DFT results

A neutral Pt vacancy (site 4 of 4) in Pt9AuCu2 (P4/mmm) (48-atom cell, from the pure elements) was studied in r²SCAN+SOC (remark: doubtful: it includes the strain energy of another functional's geometry), where its formation energy equals 1.12 eV.
Neutral Nb on the Ta site (Nb_Ta) (site 2 of 2) in ordered Ta0.5Nb0.5As0.5P0.5 (Pc, no. 7) (vs. pure elements, 32 atoms/cell) was studied in DFT (PBEsol), where its formation energy equals -0.23 eV.
A neutral Al monovacancy (V_Al) (site 2 of 3) in Al5 In2 Sb7 (Imm2, no. 44) (vs. pure elements, 28 atoms/cell) was studied in PET-OMat-S (machine-learned potential), where its formation energy equals 2.27 eV.
A neutral Te self-interstitial (Te_i) in Bi2 Ge1 Sb2 Te7 (P-3m1, no. 164) (vs. pure elements, 36 atoms/cell) was studied in r²SCAN+rVV10 (remark: doubtful), where its formation energy equals 1.61 eV.
A neutral Y monovacancy (V_Y) (site 2 of 2) in Sr1 Te4 Y2 (P2/m, no. 10) (vs. pure elements, 28 atoms/cell) was studied in DFT (PBEsol) (remark: doubtful), where its formation energy equals 6.19 eV.
Within SevenNet-l3i5 (machine-learned potential), neutral Sn on the As site (Sn_As) in As1 C2 Sn1 Ta4 (P-6m2, no. 187) (vs. pure elements, 32 atoms/cell) is found to have a formation energy of 1.64 eV.
Within OFR2, a neutral Ni monovacancy (V_Ni) (5-fold site) in Al1 Ca2 Ni3 Si4 (P-4m2, no. 115) (vs. pure elements, 30 atoms/cell) (remark: doubtful: it includes the strain energy of another functional's geometry) is found to have a formation energy of 1.88 eV.
Within PET-OMat-S (machine-learned potential), neutral Sn on the Ge site (Sn_Ge) in ordered Ge0.5SiSn0.5C (P1, no. 1) (vs. pure elements, 24 atoms/cell) (remark: doubtful: the cell isn't fully relaxed) is found to have a formation energy of 1.66 eV.